First-principles data

According to RPBE, Mo on an interfacial Si site (coincidence interface, Si-terminated CoSi2(111) / Ru(0001)) (one solute atom per 0.86 nm², matched at 7:13 surface cells, rotated by 5.2°, Ru strained by 2% and 2%) (remark: not checked against measurements; an idealized interface, with no sites tried inside the Ru) has an energy of the solute at its most stable segregation site minus that on a substitutional site in bulk CoSi2 of 0.02 eV.
According to r2SCAN meta-GGA, Ta substituting for Si at the coincidence interface of Si-terminated CoSi2(111) with N-terminated WC-type TaN(0001) (substituting for Si 0.5 Å from the interface plane, one solute atom per 0.86 nm², matched at 7:12 surface cells, rotated by 10.9°, TaN strained by -2.2% and -2.2%) (remark: not checked against measurements; an idealized interface, with no sites tried inside the TaN; a lower structure may exist; the clean interface may be only metastable) has an impurity segregation energy with respect to a substitutional lattice site in bulk CoSi2 (negative if bound) of -1.70 eV.